{"compound": "Ag1 Li2 Ta1 Te4", "space_group": "P4̄2m", "system": "elements: Ag and Li", "method": "r2SCAN meta-GGA", "formation energy E_f of the most favorable Ag–Li swap defect [eV]": 0.08}